Tl3CeBr6 [P21/c] | r2SCAN+U | 4p-projected electron count per Br site in the occupied bands: 5.4 | Br 4p-band center vs. VBM (occupied states): -2.26 eV
RuIrZn6 [Pmm2] | r2SCAN | D(EF) with spin-orbit interaction: 0.29 per eV per atom | E_coh with spin-orbit coupling: 2.86 eV per atom